First-principles data

When N substituting for O (site 1 of 8) in Ti2TaNbO8 in Cm (1 in 32) is calculated with PBEsol, the substitutional energy is 2.3 eV.

We ran rev-vdW-DF2 on titanium-site tungsten (WTi) in hexagonal TiS in P-6m2 (1 of 18 replaced) (remark: doubtful: it includes the strain energy of another functional's geometry) and found that its substitutional energy is 2.9 eV.

We ran r²SCAN+SOC on germanium-site arsenic (As_Ge) in trigonal Zr3TiVGe3 in P-31m (1 of 12 replaced) (remark: doubtful: it includes the strain energy of another functional's geometry) and found that its substitutional energy is -0.6 eV.

We ran r2SCAN on Ga substituting for Pt in CoPt3 in Pm-3m (1 in 24) and found that its substitutional energy is -1.0 eV.

When S substituting for Se (site 1 of 2) in Sc8As3PSe4 in R-3m (1 in 8) is calculated with PET-OMAD-S (machine-learned potential), the substitutional energy is -0.4 eV.

When selenium-site tellurium (TeSe) in rhombohedral CsHSe in R3m (1 of 16 replaced) is calculated with r²SCAN+D3(BJ), the substitutional energy is 0.6 eV.

We ran PET-OMat-S (machine-learned potential) on Bi substituting for Ga in L12 Fe3Ga in Pm-3m (1 in 8) and found that its substitutional energy is 2.5 eV.

We ran PBEsol on oxygen-site selenium (SeO) in spinel ZnGa2O4 (1 of 16 replaced) and found that its substitutional energy is 4.5 eV.

We ran PET-OMat-S (machine-learned potential) on magnesium-site bismuth (BiMg) (site 1 of 3) in monoclinic Mg3CdZn2S6 in Cm (1 of 9 replaced) and found that its substitutional energy is 3.6 eV.

When antimony-site molybdenum (MoSb) in tetradymite-type Sb2SeTe2 in R-3m (1 of 14 replaced) is calculated with r2SCAN (remark: doubtful: it includes the strain energy of another functional's geometry), the substitutional energy is 0.1 eV.

When selenium-site tellurium (TeSe) in trigonal Th2N2Se in P-3m1 (1 of 6 replaced) is calculated with r²SCAN+D4 (remark: doubtful: it includes the strain energy of another functional's geometry), the substitutional energy is 1.3 eV.

We ran r²SCAN+rVV10 on nickel-site iron (FeNi) (site 2 of 3) in tetragonal Hf2PdNi3Al2 in P-4m2 (1 of 12 replaced) and found that its substitutional energy is 0.8 eV.

When sulfur-site chlorine (ClS) in triclinic InHS in P-1 (1 of 8 replaced) is calculated with LDA (remark: doubtful: it includes the strain energy of another functional's geometry), the substitutional energy is 0.5 eV.

When sulfur-site selenium (SeS) (site 3 of 5) in trigonal Sn4PtS10 in P-3m1 (1 of 30 replaced) is calculated with rVV10, the substitutional energy is 0.4 eV.

We ran PET-OMat-S (machine-learned potential) on calcium-site scandium (ScCa) (next to 4 Ca and 12 Pt) in monoclinic Ca3Pt8In in Cm (1 of 9 replaced) and found that its substitutional energy is 0.2 eV.

When niobium-site tantalum (TaNb) in a sheet of HfNb2Se6 (1 of 6 replaced) is calculated with r2SCAN (remark: doubtful: the cells may differ in a second way, such as a distortion that only some of them made, so their differences needn't come from the stated change), the substitutional energy is -0.3 eV.

When indium-site lead (PbIn) in tetragonal CdIn2Se4 in I4_1/amd (1 of 8 replaced) is calculated with PET-OMat-S (machine-learned potential), the substitutional energy is 0.9 eV.

We ran r2SCAN on indium-site tin (SnIn) in tetragonal ordered In0.5Al0.5Bi in I-42d (1 of 8 replaced) and found that its substitutional energy is 0.7 eV.

We ran SevenNet-0 (machine-learned potential) on copper-site iron (FeCu) in cubic NbWMoCu in F-43m (1 of 8 replaced) and found that its substitutional energy is -0.1 eV.

We ran HSE06 on tungsten-site tantalum (TaW) in hexagonal WRh3 in P6_3/mmc (1 of 6 replaced) and found that its substitutional energy is -1.7 eV.

We ran HSE06 on copper-site silver (AgCu) in anti-ReO3 Cu3N (1 of 24 replaced) (remark: doubtful: it includes the strain energy of another functional's geometry) and found that its substitutional energy is 0.9 eV.

When zirconium-site lanthanum (LaZr) in orthorhombic ZrW2O8 in Pmn2_1 (1 of 4 replaced) is calculated with PBEsol, the substitutional energy is 2.7 eV.

We ran r2SCAN on cobalt-site iridium (IrCo) (next to 4 Co and 8 Pt) in tetragonal FeCo3Pt4 in I4/mmm (1 of 12 replaced) (remark: doubtful: it includes the strain energy of another functional's geometry) and found that its substitutional energy is 0.5 eV.

We ran rVV10 on sulfur-site tellurium (TeS) in rhombohedral GaS in R-3m (1 of 26 replaced) and found that its substitutional energy is 1.1 eV.